Simulation summary

At the PBEsol level, the band of the Si-O stretch of OH bonded to Si (mixed with the Si-O stretch of O bonded to Hf and Si; 2 modes per cell) at the reacting site after the step O-H* + O-Hf(C5H5)(NMe2)2* → (O)2Hf(C5H5)(NMe2)* + HNMe2 (earlier: HfCp(NMe2)3 binds at O-H and loses NMe2 as HNMe2) on amorphous SiO₂ with a surface OH density of 4.1 nm⁻² (1.5 nm² supercell) (remark: not checked against measurements; one small patch, and a learned potential made the glass; the product may have lower forms; rough, from few k-points) shows an in-plane infrared intensity I_x + I_y per cell of 780 km/mol.